According to transition-state theory on rev-vdW-DF2//r2SCAN+rVV10, bis(cyclopentadienyl)dihydridomolybdenum adsorbed on a full inhibitor layer of bis(dimethylamino)dimethylsilane (bound by SiMe2(NMe2)2 + H* → SiC4H12N* + C2H7N; 2.1 per nm²), less one molecule per cell, on a-SiO$_{2}$ slab with 4.1 surface OH per nm² (1.45 nm² cell, gas at 10 Pa) (remark: not checked against measurements; one patch of a glass that a learned potential made; the reference layer relaxed to a lower form; the slab has a lower form; with estimated vibrations) has a lg θ$_{eq}$ for molecular adsorption at 250 °C, with no reactions considered of -7.4.